Task: estimate the r2SCAN+rVV10 result for the band of the Si-O stretch of OH bonded to Hf and Si (one mode per cell) at the reacting site after the step O-HfCl3* + H2S → O-HfCl2(SH)* + HCl (earlier: HfCl4 binds at O-H and loses Cl as HCl) on α-cristobalite SiO2(101) with a single-silanol density of 4.9 nm⁻² (A_cell = 1.6 nm²) (remark: not checked against measurements; the product may have lower forms).
Answer: infrared intensity (per cell, field normal to the surface) 55 km/mol